First-principles data

With PBEsol on HSE06 geometries, we obtain for Ge-site Hg in rutile germania (P42/mnm, No. 136) (charge -1, spin 1/2, about D2h symmetry, nucleus: Ge with 6 O at 1.83 to 1.94 Å, 2.93 Å from the atom with the most spin, mean of 2 alike) a quadrupole coupling eQVzz/h of ⁷³Ge of -27.7 MHz and a net spin on the atom (in its Voronoi cell) of 0.000 electrons.